According to r2SCAN meta-GGA, V_Hf–V_Si complex in orthorhombic hafnium disilicide (Cmcm, #63) (remark: this method missed its lab check on diffusion in compounds; a lower path may exist) has a migration barrier (along a) of 2.42 eV, an activation energy of diffusion, formation plus migration (along a, stoichiometric crystal at 300 °C) of 4.04 eV, a migration barrier (along c) of 2.26 eV and an activation energy of diffusion, formation plus migration (along c, stoichiometric crystal at 300 °C) of 3.88 eV. According to r2SCAN meta-GGA, Ti at the Σ17 (530)[001] symmetric tilt grain boundary in bcc Mo (one solute atom per 0.87 nm²) (remark: not checked against measurements) has a free-surface segregation energy from a substitutional site in bulk Mo (negative if bound) (solute at its most stable site on either fracture surface) of -0.27 eV. At the r2SCAN meta-GGA level, hexagonal zinc oxide (P63mc, #186) (WZ, [0001] tension, other σij = 0) shows a distance between the Zn-O neighbours that the load stretches most (at 20% tensile strain) of 3.104 Å. At the ωB97M-V without VV10//ωB97X-D3(BJ) level, gaseous SnH2(PH3) (name: dihydrido(phosphine)tin) (remark: not checked against measurements) shows a mean static electronic polarizability of 12.4 Å³. At the transition-state theory on r²SCAN+rVV10 level, Mo(CO)6 adsorbed on a full inhibitor layer of methanesulfonic acid (bound by MeSO3H + NH2* → CH3SO3* + NH3; 3.4 per nm²) on amorphous Si3N4 with surface densities of 4.3 NH2 and 4.3 NH per nm² (1.16 nm² supercell) (remark: not checked against measurements; one patch of a glass that a learned potential made; the slab has a lower form; with estimated vibrations) shows a Arrhenius activation energy of molecular desorption (250 °C) of 0.55 eV, a log10 of the prefactor of molecular desorption in s⁻¹ (250 °C) of 16.4, a log10 of the rate constant of molecular desorption in s⁻¹ (150 °C) of 9.8, a log10 of the rate constant of molecular desorption in s⁻¹ (250 °C) of 11.1 and a log10 of the rate constant of molecular desorption in s⁻¹ (350 °C) of 11.9. At the PBEsol on r²SCAN+rVV10 geometries level, the short-circuited NbN(111)/Pca2_1-HfO2(001)/NbN(111) heterostructure with each electrode terminated by its N plane (8 cation layers, rock-salt NbN strained to match the film, abrupt interfaces, single domain, polarization referenced to cubic fluorite) (remark: the same calculation in HSE06 missed its lab check; an electrode reconstructed) shows an electron barrier (interface that the polarization points away from) of 2.78 eV, an electron barrier (interface that the polarization points toward) of 3.69 eV, a hole barrier (interface that the polarization points away from) of 1.71 eV and a hole barrier (interface that the polarization points toward) of 0.79 eV. According to harmonic transition-state theory on r²SCAN+rVV10//rev-vdW-DF2, Al(CH3)3F* + IrF5* → Al(CH3)2F* + Ir(CH3)F5* on IrAl(110) (Al/Ir termination) (remark: the same calculation in rev-vdW-DF2 missed its lab check on barriers; probably too high; only an estimate, as no saddle converged) has a log10 of the forward rate constant in s⁻¹ (200 °C, per site at unit coverages) of -2.3, a log10 of the forward rate constant in s⁻¹ (300 °C, per site at unit coverages) of 0.6, a log10 of the forward rate constant in s⁻¹ (400 °C, per site at unit coverages) of 2.7 and a log10 of the backward rate constant in s⁻¹ (300 °C, per site at unit coverages) of 5.3. According to PBEsol + SOC + Landauer transport, the W-terminated WC-type WC(0001) / hcp Ru(0001) junction (listed from the bottom up, matched at 13:16 surface cells, strained by up to 1.5%, each crystal's close-packed rows turned from the last one's by 14°) (remark: the same calculation in r2SCAN missed its lab check on sharp joins of pure metals; an idealized interface) has a specific resistance of 5.08 fΩ m², a mean electron reflection probability (incident from the lower WC) of 40.1 %, a mean electron reflection probability (incident from the upper Ru) of 92.3 % and a Landauer conductance per area of 0.1303 ×10¹⁵ S/m². According to rev-vdW-DF2, an ordered monolayer of the thiol C6H5F9S (R-SH → RS* + ½ H2, R = 1H,1H,2H,2H-perfluorohexyl) on bare W(110) (2.83 molecules per nm², 1 per cell) (remark: this kind of calculation missed its lab check; such tilts were far too large) has a tilt of the tails from the surface normal of 52 degrees. According to ωB97M-V//ωB97X-D3(BJ), the gas-phase dissociation MnBr2⁻ → MnBr⁻ + Br (remark: not checked against measurements) has a dissociation energy at 0 K of 4.03 eV. According to harmonic transition-state theory on optB88-vdW//rev-vdW-DF2, the reaction SiFI* → SiF* + I* on Ni-terminated δ-Ni2Si(100) (axes b < a < c) (remark: the same calculation in rev-vdW-DF2 missed its lab check on barriers; the saddle is mainly another motion than the bond's breaking) has a log10 of the backward rate constant in s⁻¹ (300 °C, per site at unit coverages) of 7.7. At the DFT (PBEsol) level, O-substituted wurtzite AlN (anion-site fraction 6.25%) with compensating cation vacancies (cation-site fraction 2.08%) ((0001)-oriented film, +1% biaxial strain, Al47N45O3 supercell) (remark: not checked against measurements) shows a static permittivity perpendicular to c (at fixed strain) of 8.19 and a static permittivity along c (at fixed strain) of 10.22. According to RPBE, a Si dangling bond (backed by two Si and one Ge) near the interface of HfO2/SiO2 on Si0.5Ge0.5(001) strained to Si (0.5 Å into the Si0.5Ge0.5 from interface 1, the upper (001) face of Si0.5Ge0.5 against SiO2, total charge 0, reaction: Si• + H2 → Si-H + H) (remark: one path at one site in one model; the bonds that change differ from those named; the released atom ends up bonded, not free; the same calculation in HSE06 missed its lab check) has an energy of the initial state relative to the neutral dangling bond alone and H2 in the gas of 0.00 eV, an energy of the transition state relative to the neutral dangling bond alone and H2 in the gas of 1.41 eV, an energy of the final state relative to the neutral dangling bond alone and H2 in the gas of 0.18 eV and a reaction energy from separated reactants to separated products of 1.27 eV. At the ωB97X-D3(BJ) level, gaseous Mo(NtBu)(NMe2)2 (name: (tert-butylimido)bis(dimethylamido)molybdenum) (remark: a ground state's spin is unsure) shows a zero-point energy of 7.950 eV. At the r²SCAN + harmonic transition-state theory level, a C dangling bond (backed by three C, a C on a Si site of the top layer) near the interface of SiO2 on the polar faces of 4H-SiC (model 4) (0.9 Å into the 4H-SiC from interface 1, the Si face, (0001), of 4H-SiC against SiO2, total charge 0, reaction: C• + HF → C-F + H) (remark: one path at one site in one model; only H's modes are counted; no tunnelling; not checked against measurements) shows a kinetic isotope effect on the forward rate, hydrogen over deuterium (at 125 °C) of 6.9, a kinetic isotope effect on the forward rate, hydrogen over deuterium (at 400 °C) of 3.1, a kinetic isotope effect on the reverse rate, hydrogen over deuterium (at 125 °C) of 1.4 and a kinetic isotope effect on the reverse rate, hydrogen over deuterium (at 400 °C) of 1.4. According to ωB97M-V/SMD//B3LYP-D4 with no outer waters and a literature proton hydration energy, the aqueous half-reaction [Co(C4H4O6)(H2O)4]⁺ + e⁻ ⇌ [Co(C4H4O6)(H2O)3] + H2O (ligand, in any protonation state: L-tartrate) (remark: this method missed its lab check; the method's mean absolute error on like measurements is 0.49 V) has a standard reduction potential vs SHE of 1.90 V. According to LDA on rescaled PBEsol geometries, the crystal surface cut parallel to the (7 5 -1) plane of cubic copper (Fm-3m, #225) (miscut from (110), without reconstruction) (remark: not checked against measurements) has a surface energy of 2.14 J/m2. According to ωB97M-V//ωB97X-D3(BJ), electron-impact dissociative attachment of SbFBr2 gas forming SbFBr and Br⁻ (remark: not checked against measurements) has a thermochemical threshold energy at 0 K of -0.45 eV. At the ωB97M-V//ωB97X-D3(BJ) level, the gas-phase dissociation Si(SiMe3)F3⁺ → Si(SiMe3)F2 + F⁺ (remark: not checked against measurements) shows a dissociation energy at 0 K of 14.81 eV. According to ωB97M-V//r²SCAN+rVV10, the reaction O-H* + MoO2Cl2 → O-MoO2Cl* + HCl (first ligand exchange) on hydroxylated m-HfO2(001) (7.6 bridging OH nm⁻²) (1.06 nm² surface cell) (remark: not checked against measurements) has an adsorption energy before reaction (negative if bound) of -2.11 eV, a reaction energy (from the separated reactants to the separated products) of -1.54 eV, a reaction energy (from the separated reactants to the adsorbed products, before desorption) of -1.85 eV and a desorption energy of the gaseous product of 0.31 eV. At the r2SCAN meta-GGA level, substitutional Ir on the Zr site (IrZr) in t-zirconia (remark: the spin is unsure) shows a local moment on the Ir atom (charge +7, in its PAW sphere) of 0.95 μB, a local moment on the Ir atom (charge +5, in its PAW sphere) of 0.92 μB, a local moment on the Ir atom (charge +2, in its PAW sphere) of 1.61 μB and a local moment on the Ir atom (charge 0, in its PAW sphere) of 0.72 μB. At the PBEsol on r²SCAN geometries level, substitutional Ir on the Ti site in amorphous TiSi (average over sites) (remark: not checked against measurements; a learned potential made the glass; sites were chosen for an easy hop of the host's atom) shows a barrier to hop into a neighbouring Ti vacancy of 0.79 eV. At the PBE0-D3(BJ)/SMD//B3LYP-D4 level, rupture of the silicon–oxygen bond of the low-k organosilicate model compound Si(CH3)(OH)2-OSiH3 by HCl in an aqueous medium (3 additional explicit water molecules, 1 M preassociated etchant, associative pathway) (remark: this method missed its lab check) shows a Gibbs energy of the reactant complex relative to the separated reactants (25 °C) of 5.7 kJ/mol, a Gibbs energy of the first transition state relative to the separated reactants (Si-Cl forms and 2 H transfers, 25 °C) of 84.8 kJ/mol, a Gibbs energy of the intermediate relative to the separated reactants (adduct, 25 °C) of 86.5 kJ/mol and a Gibbs energy of the product complex relative to the separated reactants (25 °C) of 49.2 kJ/mol. At the RPBE//rev-vdW-DF2 level, the reaction CH2NCH2* → CH2NCH* + H* on Mo/N-terminated β-Mo2N(001) (remark: not checked against measurements; the program warned about an electronic state) shows a reaction energy (each species adsorbed separately) of -0.10 eV. According to HSE06 hybrid DFT, an O vacancy with added H near the interface of amorphous HfO2 on amorphous In2O3 (5.4 Å into the amorphous HfO2 from interface 1) (remark: one site in one model) has a net spin moment (charge state +1) of 0.00 μB, a length of the H atom's shortest bond, to Hf (charge state +1) of 2.02 Å and an intrinsic atomic orbital (IAO) charge of the H atom (charge state +1) of -0.34 e. According to r2SCAN meta-GGA, an O atom (bonded to 2 In and 1 Ga; 3.50 Å from the defect) at interstitial H (charge -1; as a hydroxyl; nearest metals Ga at 2.4 Å, Ga at 2.4 Å, Zn at 2.6 Å, Zn at 3.1 Å and Zn at 3.1 Å) in amorphous InGaZnO4 (a-InGaZnO4) (remark: such values missed their lab check; a learned potential made the glass; metals trap two of the electrons, and in HSE06 such forms are almost never as stable as charge +1; includes a lasting rearrangement of the glass) has a quadrupole coupling C_Q of ¹⁷O of 5.05 MHz and a field-gradient asymmetry η of 0.36. According to LAK + defect scattering theory, off-center substitutional O at the Ta site in hexagonal tantalum disilicide (P6222, #180) (remark: not checked against measurements) has a residual resistivity in the dilute limit (averaged over directions) of 72.8 μΩ cm per at.%. At the ωB97M-V//ωB97X-D3(BJ) level, dissociative electron ionisation of an isolated Si(O)HBr molecule giving neutral Si(O)H, Br⁺ and 2 outgoing electrons (remark: not checked against measurements) shows a thermochemical threshold energy at 0 K of 15.40 eV. At the DD-RSH-CAM level, substitutional Cr on the Al site (CrAl) in CuAu-ordered GaAlAs2 (alloy with ordered site occupancies) (remark: this method missed its lab check on levels) shows a zero phonon line (electron capture at charge 0) of 1.40 eV, a relaxation energy (electron capture at charge 0) of 0.19 eV, a mean phonon energy (electron capture at charge 0) of 28 meV, a lower bound on the Huang Rhys factor (electron capture at charge 0) of 6.8, a classical barrier to nonradiative capture (electron capture at charge 0) of 1.95 eV and an emission peak if radiative (electron capture at charge 0) of 1.21 eV. At the HSE06 on r²SCAN geometries level, an In atom (neighbours O at 2.11, 2.13, 2.14, 2.14 and 2.33 Å; nearest metal Zn at 3.02 Å; 5.2 Å from the defect) at an O vacancy (charge +1; the missing O was bonded to 2 In and 1 Ga; nearest metals Ga at 1.6 Å, In at 2.0 Å, Zn at 3.2 Å, Zn at 3.3 Å and In at 3.3 Å) in amorphous InGaZnO_x (In/Ga/Zn molar ratio 5/1/6) (remark: a learned potential made the glass; this form is never the stable one in HSE06) shows a net s spin on the atom (in its PAW sphere) of 0.001 electrons, a net p spin on the atom (in its PAW sphere) of 0.001 electrons and a net d spin on the atom (in its PAW sphere) of 0.001 electrons. According to rev-vdW-DF2, cyclo[C(C(C)(CH))CCC(CH3)(O)CHCH] adsorbed on Ru(10-11) (remark: this method missed its lab check) has a formation energy (against CH4(g), H2O(g) and H2(g)) of 9.43 eV. According to transition-state theory on ωB97M-V//r²SCAN+rVV10, dimethylbis(methylcyclopentadienyl)hafnium adsorbed on amorphous SiO2 with a methylated surface, used as a model of SiOCH, having 2.8 Si-CH3 and 1.4 OH per square nanometer (1.45 nm² supercell) (remark: not checked against measurements; one patch of a glass that a learned potential made; the slab may have a lower form) has a Arrhenius activation energy of molecular desorption (250 °C) of 0.77 eV, a log10 of the rate constant of molecular desorption in s⁻¹ (150 °C) of 8.5, a log10 of the rate constant of molecular desorption in s⁻¹ (250 °C) of 10.3, a log10 of the rate constant of molecular desorption in s⁻¹ (350 °C) of 11.4 and a log10 of the rate constant of molecular desorption in s⁻¹ (450 °C) of 12.3.